Simulation summary

clean TiN(100) surface, ordered monolayer of the amine C6H7N (R-NH2 → RNH2*, R = phenyl), 4.48 molecules/nm², 2 per cell
functional: rev-vdW-DF2
remark: this kind of calculation missed its lab check; such tilts were far too large
mean polar angle of the tail axes w.r.t. the surface normal: 33.5 °

amorphous In-Ga-Zn oxide (In:Ga:Zn = 1:1:2), O atom (bonded to 2 In and 2 Zn at 1.97 to 2.22 Å), defect-free, quenched sample 3
functional: HSE06 on r2SCAN geometries
remark: such values missed their lab check; a learned potential made the glass
oxygen-17 quadrupolar coupling C_Q: 2.14 MHz